Formula  Space group  observed  Theory  Remark  Formation energy per atom [eV atom⁻¹]
orthorhombic ruthenium monosilicide  Pmmn, no. 59  RuSi (phase not stated): formation enthalpy = -67 kJ/mol (298 K)  HSE06 hybrid DFT  doubtful: it includes the strain energy of another functional's geometry  -0.64
tetragonal Co-Ag-Au compound Co3AgAu3  I4mm, no. 107  -  GGA-PBEsol  -  0.10
rhombohedral K5HF4  R-3m, no. 166  -  LAK  doubtful: it includes the strain energy of another functional's geometry  -2.48
orthorhombic La4PtO8 (lanthanum platinum oxide)  Cmmm, no. 65  -  r2SCAN+rVV10  -  -2.98
rhombohedral MgPb3SnSe5 (magnesium lead tin selenide)  R3m, no. 160  -  r2SCAN meta-GGA  -  -0.75
Hf4SnS9Te  P3m1  -  rev-vdW-DF2  -  -1.39
Ta3MoSe8  Imm2  -  r2SCAN+rVV10  doubtful: it includes the strain energy of another functional's geometry  -0.87
monoclinic Zr2InTe4 (zirconium indium telluride)  P2/m, no. 10  -  r2SCAN+SOC  doubtful: it includes the strain energy of another functional's geometry  -0.88
trigonal BaNbP2O8  P-3m1, no. 164  -  rSCAN  doubtful: it includes the strain energy of another functional's geometry  -2.83
orthorhombic RuCo3Si8 (ruthenium cobalt silicide)  Cmmm, no. 65  -  r2SCAN meta-GGA  -  -0.36
Sc2Pd2Ge3  Cmcm  -  GGA-PBEsol  -  -0.80
hexagonal RbKHgSb (rubidium potassium mercury antimonide)  P6_3mc, no. 186  -  r2SCAN meta-GGA  -  -0.36
hexagonal Y2SnC (yttrium tin carbide)  P6_3/mmc, no. 194  -  GGA-PBEsol  -  -0.61
In8Al2P8BiSb  Pm  -  WC  doubtful: it includes the strain energy of another functional's geometry  -0.18
rhombohedral ZrOI2  R3m, no. 160  -  MS0  doubtful: it includes the strain energy of another functional's geometry  -1.87
tetragonal Pb2ScO3F  P4/nmm, no. 129  -  GGA-PBEsol  -  -2.23
Cu4TeSe5  I4/m  -  rev-vdW-DF2  doubtful: it includes the strain energy of another functional's geometry  0.00
rhombohedral W3Se4 (tungsten selenide)  R-3, no. 148  -  GGA-PBEsol  -  -0.35
cubic ReGe (rhenium germanide)  P2_13, no. 198  -  PET-OMat-S (machine-learned potential)  -  0.12
MgCdGe2P3As  P1  -  MACE-MPA-0 (machine-learned potential)  -  -0.21
rhombohedral ordered HgSe0.75Te0.25  R3m, no. 160  -  PET-MAD-S 1.6 (machine-learned potential)  -  -0.24
cubic Ir3Ge (iridium germanide)  Fm-3m, no. 225  -  r2SCAN meta-GGA  -  0.41
orthorhombic IrSBr  Pmmn, no. 59  -  DFT-LDA  doubtful: it includes the strain energy of another functional's geometry  -0.56
trigonal Pt-Cu-Al compound Pt3CuAl2  P3m1, no. 156  -  mBEEF  -  -0.59
TiIrCoCu  F-43m  -  MACE-MPA-0 (machine-learned potential)  -  -0.31
tetragonal Ca-Ag-Pb compound CaAgPb2  P4/nmm, no. 129  -  GGA-PBEsol  -  -0.29
Mg2Ni8ZnAu  P-4m2  -  r2SCAN meta-GGA  -  -0.10
In2B2PSb3  P-4m2  -  r2SCAN meta-GGA  -  0.19
PbGe2Se3  P21/m  -  vdW-DF2  doubtful: it includes the strain energy of another functional's geometry  -0.17
BiSO  I4/mmm  -  DFT-LDA  -  -1.15
Ni3RhPt2  P3m1  -  MACE-MPA-0 (machine-learned potential)  -  0.06
monoclinic ScSb3Se4Te2  Cm, no. 8  -  PET-OMat-S+D3(BJ) (machine-learned potential)  -  -0.53